We ran HSE06 on Zn$_5$Al$_3$CrTa$_3$N$_{12}$ (Pc, No. 7) and found that its calculated band gap in the presence of spin-orbit coupling is 1.70 eV.

When Sr$_{16}$PtTe$_{15}$O$_{64}$ (P2, No. 3) is calculated with HSE06, the calculated band gap in the presence of spin-orbit coupling is 2.06 eV.

When Sr$_7$PbS$_8$ (strontium lead sulfide) (Fm$\bar{3}$m, No. 225) is calculated with HSE06, the calculated band gap in the presence of spin-orbit coupling is 3.27 eV.

When Li$_6$TaSb$_{17}$O$_{48}$ (C2, No. 5) is calculated with HSE06, the calculated band gap in the presence of spin-orbit coupling is 2.53 eV, the density is 6.34 g/cm3 and the energy relative to competing phases is 38 meV/atom.

We ran HSEsol on In$_{18}$GeSb$_6$S$_{35}$ (Pm, No. 6) and found that its calculated band gap in the presence of spin-orbit coupling is 0.51 eV, its density is 4.76 g/cm3 and its energy relative to competing phases is 78 meV/atom.

We ran HSE06 on Sr8Sn8HF31 (P1) and found that its calculated band gap in the presence of spin-orbit coupling is 4.51 eV.

We ran HSEsol on Ca$_4$Mg$_3$Zn$_8$Os(CO$_3$)$_{16}$ (R$\bar{3}$, No. 148) and found that its calculated band gap in the presence of spin-orbit coupling is 2.59 eV, its density is 4.04 g/cm3 and its energy relative to competing phases is 29 meV/atom.

We ran r2SCANh on Ga$_{32}$As$_7$P$_{24}$N (P$\bar{4}$3m, No. 215) and found that its calculated band gap in the presence of spin-orbit coupling is 1.60 eV, its density is 4.49 g/cm3 and its energy relative to competing phases is 28 meV/atom.

When Sr$_{19}$In$_2$Sn$_{19}$O$_{40}$ (strontium indium tin oxide) (C2, No. 5) is calculated with HSE06+D3, the calculated band gap in the presence of spin-orbit coupling is 1.01 eV and the energy relative to competing phases is 229 meV/atom.

When Ga$_{11}$N$_{11}$HF (Pmn2$_1$, No. 31) is calculated with HSE06+D3, the calculated band gap in the presence of spin-orbit coupling is 3.47 eV, the density is 5.94 g/cm3 and the energy relative to competing phases is 11 meV/atom.

We ran r2SCANh on In$_{15}$GeIrSi$_7$O$_{40}$ (P1, No. 1) and found that its calculated band gap in the presence of spin-orbit coupling is 1.56 eV and its energy relative to competing phases is 78 meV/atom.

We ran r2SCANh on Ga$_{16}$Al$_{15}$Si$_2$As$_{31}$ (R3m, No. 160) and found that its calculated band gap in the presence of spin-orbit coupling is 1.15 eV and its energy relative to competing phases is 24 meV/atom.

We ran r2SCANh on Zn3Be9PoSe11 (P3m1) and found that its calculated band gap in the presence of spin-orbit coupling is 2.72 eV, its density is 4.91 g/cm3 and its energy relative to competing phases is 65 meV/atom.

When Mg$_{16}$Zr$_7$SbO$_{32}$ (P2/m, No. 10) is calculated with HSE06, the calculated band gap in the presence of spin-orbit coupling is 2.31 eV.

We ran HSE06 on Na$_2$Si$_{25}$C$_{24}$H$_{15}$I (P1, No. 1) and found that its calculated band gap in the presence of spin-orbit coupling is 3.71 eV.

We ran HSEsol on Cs$_{23}$AlTh$_{12}$Se$_{36}$ (cesium aluminum thorium selenide) (Cm, No. 8) and found that its calculated band gap in the presence of spin-orbit coupling is 1.40 eV, its density is 5.43 g/cm3 and its energy relative to competing phases is 22 meV/atom.

We ran HSE06+D3 on W$_4$Sb(N$_2$)(N$_3$)$_{23}$ (P1, No. 1) and found that its calculated band gap in the presence of spin-orbit coupling is 1.15 eV, its density is 2.74 g/cm3 and its energy relative to competing phases is 779 meV/atom.

We ran HSE06 on Zr$_8$W$_{16}$O$_{63}$Se (R3, No. 146) and found that its calculated band gap in the presence of spin-orbit coupling is 3.33 eV.

We ran r2SCANh on Zn$_{15}$PdSn$_8$O$_{32}$ (zinc palladium tin oxide) (C2/m, No. 12) and found that its calculated band gap in the presence of spin-orbit coupling is 1.21 eV, its density is 6.53 g/cm3 and its energy relative to competing phases is 40 meV/atom.

When Ca$_{24}$Sn$_3$TeO$_{32}$ (Pm$\bar{3}$m, No. 221) is calculated with r2SCANh, the calculated band gap in the presence of spin-orbit coupling is 3.05 eV, the density is 3.76 g/cm3 and the energy relative to competing phases is 43 meV/atom.

When Mg$_7$Be$_{15}$Ga$_2$Te$_{24}$ (magnesium beryllium gallium telluride) (P1, No. 1) is calculated with HSEsol, the calculated band gap in the presence of spin-orbit coupling is 1.15 eV, the density is 4.77 g/cm3 and the energy relative to competing phases is 81 meV/atom.

We ran HSE06 on Ca$_4$Bi$_9$CdSbO$_{30}$ (P3, No. 143) and found that its calculated band gap in the presence of spin-orbit coupling is 2.42 eV.

When Ba$_8$Bi$_8$AtCl$_{39}$ (P2, No. 3) is calculated with HSEsol, the calculated band gap in the presence of spin-orbit coupling is 2.01 eV, the density is 3.57 g/cm3 and the energy relative to competing phases is 88 meV/atom.

When Bi7As9O24 (P1) is calculated with HSE06, the calculated band gap in the presence of spin-orbit coupling is 3.35 eV.